Computed values

1. ZrGa3 in Pm-3m, No. 221: r²SCAN ρ(300 K) for 8 nm × 8 nm wire from r2SCAN 23.7 μΩ-cm
2. Tl2WO4 in P-3m1: HSE06 calculated Eg (direct) 4.24 eV
3. Mg3MoO6 in R3, No. 146: BEEF-vdW net spin moment 0.00 μ_B/atom
4. Na3TaO4 in C2/m: r²SCAN ε(0) 12.3
5. MgTiN2 in Pmmn, No. 59: r²SCAN electron density-of-states effective mass 1.41 m_0, smallest principal value of the conduction-band effective mass tensor 0.21 m_0, interband spacing to the next-higher band at the electron band edge 2.54 eV, DOS effective mass md* for holes 0.69 m_0, smallest principal effective mass of holes 0.20 m_0, largest principal effective mass of holes 7.14 m_0
6. LiRuP in P4/nmm, No. 129: PBEsol ρ(300 K) for 8 nm × 8 nm wire 30.3 μΩ-cm
7. WO3 in P4/nmm, No. 129: r²SCAN ρ 6.91 g cm⁻³, decomposition energy (negative if stable) 9 meV atom⁻¹, cohesive energy per atom 6.41 eV per atom [measured: WO3 (P21/c): density 7.27 g/cm³, cohesive energy 2439.8 kJ/mol (atomisation enthalpy at 298 K)]
8. TaIrSn in F-43m, No. 216: r2SCAN+rVV10 CBM effective mass 0.32 m_0
9. RbCl5 in Cm, No. 8: r2SCAN+rVV10 E_f -0.88 eV per atom
10. LiY2Ru2I3 in P21/m, No. 11: r2SCAN+rVV10 average volume per atom 28.7 Å3/atom
11. CaYCdIn in F-43m, No. 216: r²SCAN average volume per atom 26.9 Å3/atom
12. orthorhombic LaTaO4: DD-r2SCANH with spin-orbit coupling calculated bandgap 5.64 eV
13. TiP2S6 in R3: HSE06 calculated bandgap 2.14 eV
14. KAlTe2 in C2/c, No. 15: r²SCAN r2SCAN electronic dielectric constant 4.94
15. Cd2ZrCl5 in I4/m: r2SCAN+D4 lowest plasma energy Ep over electric-field directions 0.21 eV, −Re(ε)/Im(ε) at a wavelength of 633 nm 0.00, power reflection coefficient at 633 nm 16 %, solar absorptivity of a planar surface 72 %
16. K4Ti3S14 in C2/c, No. 15: r2SCANh average volume per atom 24.2 Å3/atom